SiH2Cl2 adsorbate on delta-Ni2Si(100) indexed with b < a < c, Ni termination, precovered with CO at 5.7 nm⁻², slab area 1.05 × 10⁻¹⁴ cm² per cell by rev-vdW-DF2 (remark: the layer rearranges into a higher form than its reference, and a lower one may exist; an adsorbed state may be short-lived) => net Bader charge on the adsorbate -0.05 e, work function change on adsorption 0.06 eV, highest harmonic wavenumber of the adsorbate 1679 cm-1
SiH3SiHSiH3 on Si-terminated C54 TiSi2(111) with a preadsorbed fluorine density of 15.4 × 10¹⁴ atoms/cm², slab area 1.36 × 10⁻¹⁴ cm² per cell by rev-vdW-DF2 (remark: the surface itself rearranges; the layer rearranges into a lower form than its reference; the layer has a lower arrangement that the search missed; may include a further rebuilding of the surface) => net Bader charge on the adsorbate 0.49 e, work function change on adsorption -0.52 eV, highest harmonic wavenumber of the adsorbate 2198 cm-1
AlHI adsorbed on Al/Cu-terminated θ-CuAl2(101) by rev-vdW-DF2 => net Bader charge on the adsorbate -0.05 e, work function change on adsorption (one adsorbate per 1.41 nm²) 0.29 eV, highest harmonic wavenumber of the adsorbate 1485 cm-1
Ru(CH2CHCH2)2(cod) adsorbed on Ru(0001) precovered with 7.5 O per nm², 1.59 nm² cell, cod: 1,5-cyclooctadiene by rev-vdW-DF2 => net Bader charge on the adsorbate 0.37 e, work function change on adsorption -1.63 eV, highest harmonic wavenumber of the adsorbate 3142 cm-1
CO2 on the (211) surface of iridium precovered with 9.1 CO species per nm², slab area 1.09 × 10⁻¹⁴ cm² per cell by rev-vdW-DF2 => net Bader charge on the adsorbate -0.01 e, work function change on adsorption 0.03 eV, highest harmonic wavenumber of the adsorbate 2352 cm-1
ZrCp(NMe2)3 adsorbed on hydroxylated β-Ga2O3(010), with 5.8 terminal OH and 5.8 bridging OH per nm², undissociated, 0.73 molecules/nm² by r2SCAN+rVV10 => net Bader charge on the adsorbate 0.08 e, vacuum level shift on adsorption -0.64 eV
adsorbed SiH2I2 on the silicon-terminated (110) surface of Mo3Si already bearing 3.0 CO per square nanometer, slab area 1.35 × 10⁻¹⁴ cm² per cell by rev-vdW-DF2 (remark: it may split as it lands) => net Bader charge on the adsorbate -0.40 e, work function change on adsorption -0.03 eV, highest harmonic wavenumber of the adsorbate 1481 cm-1
atomic Al adsorbed on Al/Ni-terminated NiAl(110) precovered with 5.3 Al(CH3) per nm², slab area 0.94 × 10⁻¹⁴ cm² per cell by rev-vdW-DF2 => net Bader charge on the adsorbate 0.58 e, work function change on adsorption 0.08 eV, highest harmonic wavenumber of the adsorbate 234 cm-1
Al(C2H5)3/Al3Sc(111) (Al/Sc termination, acac precoverage 2.5 × 10¹⁴ cm⁻²), 2.03 nm² cell, acac: acetylacetonate by rev-vdW-DF2 => net Bader charge on the adsorbate -0.27 e, work function change on adsorption 0.04 eV, highest harmonic wavenumber of the adsorbate 2991 cm-1
MoOCl4 on the (110) surface of molybdenum precovered with 10.7 CO species per nm², slab area 1.12 × 10⁻¹⁴ cm² per cell by rev-vdW-DF2 (remark: a pose with a barely broken bond is lower; an adsorbed state may be short-lived; it may split as it lands) => net Bader charge on the adsorbate 0.03 e, work function change on adsorption 0.13 eV, highest harmonic wavenumber of the adsorbate 1017 cm-1
AlI3 adsorbed on Al-terminated Al3Ta(110) precovered with 15.1 F per nm², 1.4 nm² cell by rev-vdW-DF2 (remark: the surface itself rearranges; the layer rearranges into a lower form than its reference; it may split as it lands; the layer has a lower arrangement that the search missed; the search may have missed a lower arrangement of the layer; may include a further rebuilding of the surface) => net Bader charge on the adsorbate 0.20 e, work function change on adsorption -0.28 eV, highest harmonic wavenumber of the adsorbate 416 cm-1
atomic I adsorbed on Si-terminated IrSi(011) (axes b < a < c) precovered with 8.9 I per nm², 1.57 nm² cell by rev-vdW-DF2 (remark: the layer rearranges into a higher form than its reference, and a lower one may exist) => net Bader charge on the adsorbate 0.05 e, work function change on adsorption -0.06 eV, highest harmonic wavenumber of the adsorbate 150 cm-1